When Bi3Sb (R3m) is calculated with r2SCAN+rVV10, the density is 9.06 g/cm³, the energy above competing phases is 9 meV/atom, the cohesive energy is 2.61 eV/atom and the states at Fermi level is 0.06 per eV per atom. When CaNi3Al2 (P6/mmm) is calculated with DFT (r2SCAN), the formation energy is -0.5 eV per atom.